{"compound": "beta-gallium oxide", "system": "Oᵢ–Al(Ga), charge +1, at a 6-fold site of Ga and a 3-fold site of O, C1 symmetry", "method": "r²SCAN", "bond length O-O (at the defect) [Å]": 1.333, "mean distance from Al to 4 O neighbours (for the defect's Al) [Å]": 1.878, "net spin moment [μB]": 1}
{"compound": "Mn_3 on low-temperature (α) cristobalite SiO₂(101), 4.9 F·nm⁻²", "system": "unreacted with the surface", "method": "r2SCAN+rVV10", "remark": "this method missed its lab check; the flat form isn't level", "energy of the heaped or upright form less the flat-lying form [eV]": -0.70}
{"compound": "Ge(001)–HfO₂ interface", "system": "O atom (bonded to 2 Hf at 1.95 to 2.01 Å with an angle of 166°; 3.6 Å from the defect's centre; 2.5 Å into the amorphous HfO2 from the interface) at a Ge dangling bond (backed by two Ge and one O) with added Cl (charge 0; 0.1 Å into the amorphous HfO2 from the interface) in a stack", "method": "HSE06 ΔSCF", "remark": "atoms' shifts narrowly missed their lab check; one small model of the interface", "core-level O 1s binding-energy shift (relative to the same atom without the defect) [eV]": -0.42}
{"compound": "bixbyite In2O3", "space_group": "Ia-3", "system": "C on O's site, charge +3, spin 1/2, about C1 symmetry, nucleus: In with 5 O at 2.09 to 2.14 Å, 3.64 Å from the atom with the most spin", "method": "HSE06", "remark": "this charge is never the stable one; the isotropic part lacks core polarization", "principal ¹¹⁵In hyperfine value (smallest in size) [MHz]": 68.7, "principal ¹¹⁵In hyperfine value (middle in size) [MHz]": 69.0, "principal ¹¹⁵In hyperfine value (largest in size) [MHz]": 71.7}
{"compound": "α-Al2O3", "space_group": "R-3c", "system": "interstitial Ni, charge +2, spin 1, about S6 symmetry", "method": "PBEsol on HSE06 geometries", "net spin on all the Al atoms [electrons]": 0.01, "net spin on all the Ni atoms [electrons]": 1.45, "net spin on all the O atoms [electrons]": 0.55}
{"compound": "GaN(101̄0) (clean surface)", "system": "intact adsorbed Sn(NMe2)4, coverage 1.01 per nm²", "method": "r2SCAN on r2SCAN+rVV10 geometries", "shift of the vacuum level by the adsorbate (relative to the adsorbate-free surface) [eV]": -0.93}
{"compound": "cubic yttrium oxide", "space_group": "Ia3̄", "system": "Vac(O)–N(O), charge 0, spin 1/2, about C1 symmetry, nucleus: Y with 5 O at 2.18 to 2.27 Å, 4.21 Å from the atom with the most spin", "method": "r2SCAN on HSE06 geometries", "net spin on the atom (in its Voronoi cell) [electrons]": 0.197}
{"compound": "N diffusion along the Σ5 (210)[001] symmetric tilt grain boundary in fcc Ag", "method": "r²SCAN", "remark": "this method missed its lab check", "migration barrier of the interstitial N (along [001]) [eV]": 0.29, "migration barrier of the interstitial N (along [1-20]) [eV]": 0.38}